SiI3CH3(ads) → SiI2CH3(ads) + I(ads) on Si-terminated C54-phase TiSi2(111); r²SCAN+rVV10//rev-vdW-DF2 (remark: the same calculation in rev-vdW-DF2 missed its lab check); activation energy from the adsorbed reactant: 0.35 eV; transition-state energy referenced to the vapor-phase reactant: -0.31 eV